Calculated properties

Task: estimate the r2SCAN+rVV10 result for orthorhombic BrDyPo [Pmmn].
Answer: energy of formation -1.67 eV/atom

Q: What does DFT-r2SCAN give for InWO2 [R-3m]?
A: The energy of formation is -1.27 eV/atom.

Task: estimate the DFT-r2SCAN result for cubic B3Co10Mn [Fm-3m].
Answer: energy of formation -0.08 eV/atom

Task: estimate the DFT-r2SCAN result for rhombohedral La6O12Te [R-3].
Answer: energy of formation -3.27 eV/atom

Q: What does r2SCAN+rVV10 give for rhombohedral O13Ti8 [R-3]?
A: The energy of formation is -3.23 eV/atom.

Q: What does DFT-r2SCAN give for orthorhombic LuO3Sm [Pnma]?
A: The energy of formation is -3.75 eV/atom.

Task: estimate the optB86b-vdW result for Bi3Te4 [R-3m].
Answer: energy of formation -0.16 eV/atom

Task: estimate the DFT-r2SCAN result for Na4Sn2Si3O12 [R-3c].
Answer: energy of formation -2.44 eV/atom

Q: What does DFT-r2SCAN give for tetragonal ordered BeGe0.5Si0.5As2 [I-4]?
A: The energy of formation is -0.27 eV/atom.

Q: What does DFT-r2SCAN give for triclinic CoFeS8Ti4 [P-1]?
A: The energy of formation is -1.33 eV/atom.

Task: estimate the DFT-r2SCAN result for cubic perovskite EuH3Li.
Answer: energy of formation -0.60 eV/atom

Task: estimate the DFT-r2SCAN result for ZnIn2SnP4 [I-4].
Answer: energy of formation -0.32 eV/atom